Simulation summary

DFT (r2SCAN) predicts that an O atom (bonded to 1 In and 2 Ga; 3.32 Å from the defect) at interstitial H (charge +1; as a hydroxyl; nearest metals Ga at 2.3 Å, In at 2.8 Å, In at 2.9 Å, In at 3.2 Å and In at 3.3 Å) in a-InGaZnO₄ (low density, 5.53 g/cc) (remark: such values missed their lab check; a learned potential made the glass) has a ¹⁷O quadrupole coupling constant (C_Q) of 4.63 MHz and an EFG tensor asymmetry of 0.44.